Simulation summary

Calculations on an extra K atom in phosphosilicate glass with one P to eight Si (Fermi level at mid-gap) with r2SCAN+rVV10 on r2SCAN geometries (remark: not checked against measurements; the glass is a bond-switching model) yield a most stable charge state of 1 e.
With DD-PBE0 on r2SCAN geometries, we obtain for an interstitial Al impurity in carbon-doped silicon oxide (SiCOH) with 2 CH3 per 3 Si (E_F = E_CBM − E_g/2) (remark: not checked against measurements; the glass is a bond-switching model) a most stable charge state of 1 e.